Computed values

| formula | method | remark | thermochemical threshold energy at 0 K [eV] |
|---|---|---|---|
| dissociative attachment of a free electron to CHClBr (gas phase, products CHBr⁻ and Cl) | B2GP-PLYP-D3(BJ)//ωB97X-D3(BJ) | not checked against measurements | 2.20 |